NaPb2GaO4 [I-42m] | r²SCAN | electron effective mass 0.55 m_e